Relaxed structures from a DFT study of interstitial Li at the perfect basal screw dislocation in AlN (P63mc)

They can include metastable forms and reference structures, such as a clean host or a free molecule. Learned potentials proposed many of the starting structures, and made any amorphous part.

The defect in the perfect supercell (Al288LiN288, charge -1), relaxed in r2SCAN:
577
Lattice="16.144 -14.9349 0 16.144 14.9349 0 0 0 12.4276" pbc="T T T"
Al 14.355 -12.459 0.001
N 14.344 -10.553 0
N 19.736 -10.525 0.002
Al 12.552 -9.97 0.002
Al 17.932 -9.972 0
N 12.548 -8.068 0.003
N 17.934 -8.062 0.002
N 23.325 -8.056 0
Al 8.963 -7.482 0.003
Al 14.342 -7.476 0.003
Al 19.73 -7.485 0.006
N 8.962 -5.582 0.004
N 14.342 -5.576 0.003
N 19.73 -5.58 0.003
N 25.116 -5.578 0.002
Al 7.167 -4.99 0.009
Al 12.549 -4.99 0.004
Al 17.934 -4.997 0.004
Al 23.32 -4.993 0.003
N 7.159 -3.089 0.012
N 12.55 -3.091 0.005
N 17.935 -3.094 0.003
N 23.317 -3.092 0.002
N 28.682 -3.098 0
Al 3.653 -2.607 0.049
Al 8.953 -2.496 0.009
Al 14.344 -2.505 0.004
Al 19.729 -2.509 0.003
Al 25.112 -2.504 0.001
N 8.959 -0.598 0.011
N 14.345 -0.605 0.004
N 19.728 -0.608 0.002
N 25.108 -0.604 -0.001
Al 7.149 -0.005 0.035
Al 12.55 -0.015 0.006
Al 17.934 -0.021 0.003
Al 23.316 -0.019 0.001
N 7.188 1.9 0.005
N 12.556 1.884 0.004
N 17.935 1.879 0.002
N 23.316 1.881 0.001
N 28.695 1.891 -0.001
Al 3.584 2.504 0.037
Al 8.973 2.479 0.004
Al 14.348 2.47 0.003
Al 19.729 2.467 0.001
Al 25.111 2.471 0.001
N 8.978 4.381 0.002
N 14.35 4.37 0.001
N 19.729 4.366 0.001
N 25.109 4.37 0.001
Al 7.185 4.979 0.005
Al 12.555 4.959 0.003
Al 17.935 4.955 0
Al 23.317 4.955 0.002
N 12.552 6.856 0.001
N 23.317 6.851 0.002
Al 14.346 7.438 0.001
Al 19.729 7.441 0.002
Al 8.973 7.458 0.002
N 19.733 9.339 0.001
Al 12.552 9.939 0.001
Al 14.329 12.431 0.01
Al 1.978 0.14 0.387
N 17.038 9.336 1.547
N 15.218 11.797 1.544
Al 17.017 12.407 1.544
N 15.243 -13.043 1.555
Al 17.048 -12.427 1.571
N 11.653 -10.557 1.555
N 17.029 -10.522 1.561
Al 15.24 -9.961 1.556
Al 20.639 -9.972 1.563
N 9.859 -8.072 1.556
N 15.236 -8.059 1.556
N 20.633 -8.062 1.559
Al 11.652 -7.48 1.556
Al 17.037 -7.486 1.558
Al 22.424 -7.482 1.559
N 6.284 -5.606 1.558
N 11.652 -5.58 1.556
N 17.035 -5.58 1.557
N 22.424 -5.578 1.557
Al 9.858 -4.99 1.557
Al 15.242 -4.994 1.557
Al 20.627 -4.997 1.557
Al 26.012 -4.991 1.556
N 4.502 -3.15 1.594
N 9.858 -3.091 1.558
N 15.243 -3.092 1.557
N 20.627 -3.094 1.556
N 26.005 -3.092 1.555
Al 6.257 -2.459 1.57
Al 11.649 -2.501 1.558
Al 17.037 -2.508 1.556
Al 22.421 -2.507 1.555
Al 27.799 -2.501 1.556
N 0.756 -0.696 1.566
N 6.214 -0.572 1.562
N 11.653 -0.602 1.559
N 17.037 -0.608 1.556
N 22.419 -0.607 1.554
N 27.795 -0.601 1.551
Al 9.854 -0.011 1.562
Al 15.243 -0.019 1.557
Al 20.625 -0.021 1.555
Al 26.006 -0.015 1.553
Al 31.354 -0.022 1.55
Al 4.229 0.066 1.581
N 9.868 1.89 1.56
N 15.245 1.881 1.556
N 20.625 1.879 1.555
N 26.005 1.884 1.554
N 4.538 1.992 1.572
Al 6.306 2.502 1.566
Al 11.658 2.473 1.559
Al 17.038 2.467 1.555
Al 22.42 2.467 1.555
Al 27.801 2.476 1.553
N 6.306 4.411 1.56
N 11.662 4.373 1.557
N 17.039 4.365 1.554
N 22.419 4.365 1.555
Al 9.867 4.965 1.559
Al 15.246 4.956 1.556
Al 20.626 4.953 1.555
Al 26.006 4.963 1.555
N 20.627 6.85 1.554
N 9.867 6.866 1.557
N 15.245 6.853 1.555
Al 17.039 7.442 1.553
Al 22.424 7.438 1.556
Al 11.66 7.451 1.556
N 11.659 9.349 1.556
Al 15.237 9.919 1.552
Al 20.636 9.903 1.571
Al 1.926 0.056 2.922
Al 14.351 -12.456 3.107
N 14.342 -10.55 3.111
N 19.735 -10.526 3.122
Al 12.551 -9.969 3.109
Al 17.933 -9.971 3.121
N 12.548 -8.067 3.109
N 17.934 -8.06 3.114
N 23.325 -8.058 3.117
Al 8.963 -7.483 3.109
Al 14.342 -7.476 3.11
Al 19.73 -7.485 3.112
N 8.965 -5.584 3.11
N 14.342 -5.576 3.11
N 19.73 -5.58 3.111
N 25.115 -5.578 3.11
Al 7.17 -4.99 3.109
Al 12.549 -4.99 3.11
Al 17.935 -4.997 3.11
Al 23.32 -4.993 3.11
N 7.17 -3.092 3.111
N 12.55 -3.091 3.11
N 17.935 -3.095 3.11
N 23.317 -3.092 3.109
N 28.696 -3.095 3.107
Al 3.602 -2.537 3.148
Al 8.957 -2.495 3.111
Al 14.344 -2.506 3.11
Al 19.729 -2.509 3.109
Al 25.112 -2.504 3.109
N 8.954 -0.598 3.111
N 14.345 -0.606 3.11
N 19.728 -0.608 3.109
N 25.108 -0.604 3.108
N 30.462 -0.601 3.112
Al 7.136 -0.007 3.1
Al 12.55 -0.016 3.111
Al 17.935 -0.021 3.109
Al 23.316 -0.019 3.108
Al 28.689 -0.009 3.11
N 7.188 1.898 3.123
N 12.556 1.884 3.112
N 17.935 1.878 3.109
N 23.316 1.88 3.108
N 28.692 1.892 3.108
Al 3.582 2.499 3.108
Al 8.971 2.477 3.118
Al 14.348 2.469 3.11
Al 19.729 2.466 3.109
Al 25.111 2.471 3.108
N 8.977 4.38 3.115
N 14.35 4.368 3.109
N 19.729 4.364 3.108
N 25.11 4.37 3.108
Al 7.184 4.976 3.117
Al 12.556 4.96 3.111
Al 17.934 4.952 3.108
Al 23.317 4.954 3.109
N 17.934 6.848 3.107
N 23.318 6.849 3.109
N 12.556 6.858 3.109
Al 14.35 7.445 3.111
Al 19.728 7.432 3.111
Al 8.972 7.457 3.112
N 14.348 9.339 3.113
N 19.73 9.321 3.116
Al 12.559 9.942 3.108
Al 17.938 9.928 3.105
N 17.943 11.809 3.092
Al 14.352 12.436 3.099
N 17.918 -12.945 3.154
N 3.662 -0.704 3.246
N 0.929 -0.57 4.602
Al 31.424 -0.007 4.632
Al 17.059 12.475 4.624
N 15.235 -13.035 4.666
Al 17.028 -12.432 4.682
N 11.653 -10.557 4.663
N 17.025 -10.523 4.684
Al 15.237 -9.959 4.667
Al 20.63 -9.961 4.67
N 9.86 -8.073 4.662
N 15.236 -8.057 4.664
N 20.631 -8.058 4.671
Al 11.653 -7.48 4.663
Al 17.036 -7.481 4.665
Al 22.423 -7.476 4.667
N 6.285 -5.602 4.663
N 11.654 -5.58 4.663
N 17.035 -5.577 4.665
N 22.422 -5.576 4.665
Al 9.86 -4.991 4.662
Al 15.242 -4.993 4.663
Al 20.627 -4.993 4.663
Al 26.012 -4.991 4.662
N 4.504 -3.147 4.69
N 9.863 -3.091 4.662
N 15.242 -3.092 4.663
N 20.626 -3.092 4.663
N 26.009 -3.092 4.662
Al 6.276 -2.503 4.668
Al 11.653 -2.502 4.663
Al 17.037 -2.508 4.662
Al 22.42 -2.506 4.662
Al 27.805 -2.501 4.659
N 6.304 -0.604 4.691
N 11.654 -0.602 4.664
N 17.037 -0.607 4.662
N 22.419 -0.606 4.662
N 27.792 -0.602 4.662
Al 4.507 -0.022 4.705
Al 9.854 -0.012 4.662
Al 15.243 -0.019 4.663
Al 20.625 -0.021 4.662
Al 26.005 -0.015 4.662
N 4.487 1.891 4.675
N 9.869 1.888 4.67
N 15.245 1.88 4.663
N 20.625 1.878 4.662
N 26.004 1.885 4.662
Al 6.275 2.48 4.666
Al 11.659 2.474 4.666
Al 17.038 2.466 4.662
Al 22.42 2.467 4.662
Al 27.8 2.477 4.66
N 6.282 4.385 4.668
N 11.663 4.374 4.665
N 17.039 4.363 4.662
N 22.42 4.364 4.662
Al 9.869 4.966 4.666
Al 15.246 4.957 4.663
Al 20.627 4.951 4.662
Al 26.005 4.962 4.662
N 20.628 6.846 4.664
N 9.869 6.867 4.665
N 15.246 6.852 4.662
Al 17.039 7.444 4.661
Al 22.423 7.439 4.662
Al 11.662 7.454 4.663
N 17.04 9.337 4.659
N 11.661 9.353 4.662
Al 15.255 9.95 4.655
Al 20.633 9.912 4.67
N 15.258 11.848 4.65
N 17.936 -13.032 6.224
Al 14.342 -12.455 6.212
N 14.338 -10.551 6.219
N 19.73 -10.548 6.225
Al 12.549 -9.968 6.217
Al 17.935 -9.954 6.221
N 12.548 -8.067 6.217
N 17.938 -8.053 6.221
N 23.322 -8.065 6.22
Al 8.965 -7.485 6.216
Al 14.342 -7.476 6.218
Al 19.731 -7.474 6.22
N 8.969 -5.586 6.217
N 14.343 -5.576 6.218
N 19.73 -5.573 6.219
N 25.113 -5.579 6.215
Al 7.176 -4.997 6.214
Al 12.55 -4.991 6.217
Al 17.934 -4.993 6.217
Al 23.32 -4.991 6.217
N 7.185 -3.1 6.218
N 12.552 -3.091 6.216
N 17.934 -3.092 6.217
N 23.318 -3.091 6.216
N 28.705 -3.09 6.211
Al 3.591 -2.501 6.199
Al 8.971 -2.501 6.218
Al 14.345 -2.505 6.216
Al 19.728 -2.507 6.216
Al 25.112 -2.503 6.214
N 8.976 -0.602 6.226
N 14.347 -0.605 6.216
N 19.728 -0.607 6.216
N 25.108 -0.604 6.216
N 30.498 -0.596 6.196
Al 1.796 -0.003 6.163
Al 7.182 -0.008 6.228
Al 12.553 -0.016 6.216
Al 17.934 -0.021 6.216
Al 23.317 -0.018 6.216
Al 28.706 -0.012 6.206
N 7.177 1.894 6.227
N 12.557 1.884 6.218
N 17.935 1.878 6.216
N 23.316 1.881 6.216
N 28.691 1.889 6.215
Al 3.585 2.48 6.22
Al 8.968 2.479 6.221
Al 14.349 2.47 6.217
Al 19.729 2.466 6.216
Al 25.11 2.471 6.215
N 8.972 4.38 6.22
N 14.351 4.368 6.216
N 19.729 4.364 6.216
N 25.109 4.371 6.216
Al 7.176 4.968 6.22
Al 12.559 4.963 6.217
Al 17.934 4.953 6.215
Al 23.317 4.955 6.216
N 17.933 6.849 6.215
N 12.559 6.863 6.216
N 23.318 6.852 6.216
Al 19.726 7.435 6.215
Al 8.97 7.456 6.217
Al 14.352 7.454 6.212
N 19.724 9.326 6.216
N 14.353 9.354 6.21
Al 12.561 9.946 6.212
Al 17.936 9.946 6.205
N 17.939 11.845 6.201
Al 14.361 12.442 6.201
N 3.592 -0.604 6.254
N 4.506 -3.12 7.737
N 0.887 -0.592 7.726
N 15.24 -13.038 7.766
Al 17.034 -12.438 7.758
N 11.652 -10.559 7.769
N 17.034 -10.54 7.77
Al 15.239 -9.963 7.77
Al 20.627 -9.963 7.774
N 9.861 -8.073 7.77
N 15.24 -8.061 7.771
N 20.63 -8.061 7.773
Al 11.653 -7.48 7.77
Al 17.036 -7.473 7.771
Al 22.423 -7.477 7.771
N 6.282 -5.597 7.768
N 11.655 -5.581 7.771
N 17.034 -5.573 7.771
N 22.422 -5.577 7.77
Al 9.862 -4.993 7.77
Al 15.241 -4.99 7.771
Al 20.627 -4.99 7.771
Al 26.012 -4.99 7.767
N 9.866 -3.094 7.772
N 15.242 -3.09 7.771
N 20.627 -3.09 7.77
N 26.009 -3.091 7.766
Al 6.291 -2.504 7.764
Al 11.657 -2.503 7.771
Al 17.037 -2.507 7.771
Al 22.421 -2.504 7.769
Al 27.804 -2.499 7.761
N 6.278 -0.603 7.783
N 11.665 -0.604 7.771
N 17.037 -0.607 7.77
N 22.418 -0.605 7.769
N 27.805 -0.601 7.764
Al 4.475 -0.013 7.792
Al 9.874 -0.011 7.772
Al 15.243 -0.019 7.771
Al 20.625 -0.02 7.769
Al 26.012 -0.015 7.767
Al 31.384 -0.007 7.752
N 4.482 1.889 7.787
N 9.869 1.889 7.773
N 15.246 1.88 7.77
N 20.625 1.879 7.77
N 26.005 1.884 7.768
Al 6.275 2.481 7.777
Al 11.66 2.475 7.771
Al 17.038 2.467 7.77
Al 22.419 2.468 7.769
Al 27.799 2.475 7.768
N 6.278 4.383 7.774
N 11.662 4.375 7.769
N 17.039 4.365 7.769
N 22.419 4.366 7.769
Al 9.868 4.967 7.771
Al 15.247 4.96 7.768
Al 20.626 4.953 7.769
Al 26.005 4.962 7.769
N 9.869 6.867 7.77
N 15.247 6.858 7.766
N 20.628 6.85 7.768
Al 22.422 7.441 7.768
Al 11.662 7.454 7.767
Al 17.04 7.451 7.764
N 11.66 9.354 7.764
N 17.04 9.351 7.763
Al 15.247 9.946 7.763
Al 20.633 9.916 7.754
N 15.249 11.845 7.765
Al 17.044 12.446 7.754
N 17.93 -13.018 9.308
Al 14.345 -12.458 9.322
N 14.34 -10.554 9.321
N 19.73 -10.544 9.329
Al 12.55 -9.969 9.322
Al 17.933 -9.954 9.321
N 12.549 -8.068 9.323
N 17.937 -8.054 9.322
N 23.322 -8.063 9.323
Al 8.965 -7.484 9.323
Al 14.342 -7.476 9.323
Al 19.731 -7.474 9.325
N 8.967 -5.585 9.324
N 14.343 -5.576 9.324
N 19.73 -5.574 9.323
N 25.114 -5.579 9.321
Al 7.173 -4.997 9.323
Al 12.549 -4.991 9.325
Al 17.934 -4.992 9.325
Al 23.32 -4.99 9.322
N 7.177 -3.099 9.322
N 12.551 -3.091 9.327
N 17.934 -3.091 9.324
N 23.318 -3.091 9.321
N 28.691 -3.093 9.315
Al 3.625 -2.574 9.261
Al 8.968 -2.502 9.325
Al 14.345 -2.505 9.325
Al 19.729 -2.507 9.324
Al 25.112 -2.503 9.319
N 3.564 -0.626 9.347
N 8.983 -0.603 9.321
N 14.347 -0.605 9.325
N 19.728 -0.607 9.323
N 25.109 -0.604 9.318
N 30.498 -0.599 9.317
Al 1.738 0.042 9.266
Al 7.198 -0.005 9.32
Al 12.553 -0.015 9.327
Al 17.934 -0.02 9.324
Al 23.317 -0.018 9.321
Al 28.705 -0.012 9.321
N 7.18 1.896 9.328
N 12.557 1.884 9.324
N 17.935 1.879 9.323
N 23.316 1.881 9.322
N 28.693 1.889 9.32
Al 3.584 2.492 9.336
Al 8.972 2.481 9.326
Al 14.349 2.471 9.323
Al 19.729 2.468 9.323
Al 25.11 2.472 9.322
N 8.972 4.381 9.324
N 14.35 4.37 9.321
N 19.728 4.367 9.322
N 25.109 4.371 9.323
Al 7.177 4.971 9.325
Al 12.557 4.962 9.323
Al 17.935 4.956 9.321
Al 23.316 4.956 9.322
N 12.556 6.86 9.321
N 17.934 6.855 9.319
N 23.317 6.854 9.322
Al 14.349 7.447 9.317
Al 19.728 7.441 9.318
Al 8.971 7.456 9.323
N 14.345 9.344 9.311
N 19.727 9.339 9.312
Al 12.554 9.943 9.318
Al 17.934 9.937 9.317
N 17.94 11.845 9.327
Al 14.336 12.44 9.309
N 4.491 -3.138 10.848
N 0.913 -0.625 10.846
N 15.239 -13.046 10.869
Al 17.024 -12.433 10.864
N 11.653 -10.558 10.875
N 17.026 -10.526 10.861
Al 15.238 -9.958 10.873
Al 20.63 -9.957 10.882
N 9.86 -8.072 10.877
N 15.236 -8.057 10.877
N 20.631 -8.056 10.875
Al 11.653 -7.48 10.877
Al 17.036 -7.481 10.879
Al 22.424 -7.475 10.877
N 6.285 -5.598 10.877
N 11.652 -5.58 10.878
N 17.035 -5.577 10.877
N 22.423 -5.575 10.876
Al 9.858 -4.99 10.88
Al 15.242 -4.993 10.878
Al 20.627 -4.993 10.879
Al 26.01 -4.991 10.874
N 9.858 -3.091 10.882
N 15.242 -3.092 10.878
N 20.627 -3.092 10.877
N 26.005 -3.092 10.873
Al 6.278 -2.502 10.876
Al 11.651 -2.502 10.88
Al 17.037 -2.507 10.878
Al 22.421 -2.506 10.876
Al 27.799 -2.502 10.872
Li 2.636 -1.274 10.923
N 6.326 -0.601 10.864
N 11.655 -0.602 10.88
N 17.037 -0.607 10.877
N 22.419 -0.606 10.875
N 27.793 -0.603 10.867
Al 4.573 0.021 10.867
Al 9.858 -0.013 10.886
Al 15.243 -0.018 10.878
Al 20.625 -0.02 10.876
Al 26.006 -0.015 10.872
Al 31.427 -0.017 10.886
N 4.492 1.904 10.889
N 9.869 1.888 10.878
N 15.245 1.881 10.877
N 20.625 1.879 10.876
N 26.005 1.885 10.875
Al 6.287 2.494 10.889
Al 11.659 2.473 10.878
Al 17.038 2.468 10.876
Al 22.419 2.468 10.876
Al 27.801 2.476 10.875
N 6.284 4.392 10.88
N 11.662 4.373 10.875
N 17.039 4.367 10.875
N 22.418 4.367 10.875
Al 9.869 4.967 10.877
Al 15.246 4.957 10.875
Al 20.626 4.956 10.875
Al 26.005 4.963 10.876
N 9.868 6.867 10.876
N 15.245 6.855 10.872
N 20.626 6.856 10.873
Al 17.038 7.445 10.872
Al 22.424 7.442 10.877
Al 11.661 7.452 10.875
N 17.032 9.345 10.868
N 11.659 9.351 10.872
Al 15.228 9.917 10.873
Al 20.634 9.909 10.866
N 15.191 11.812 10.872
Al 16.943 12.389 10.874
N 3.676 -0.734 12.304
N 17.912 -12.934 12.4
N 30.467 -0.607 12.41
Al 28.691 -0.01 12.419
N 17.935 6.853 12.425
N 14.339 9.329 12.425
Al 17.936 9.931 12.422
N 17.947 11.83 12.397
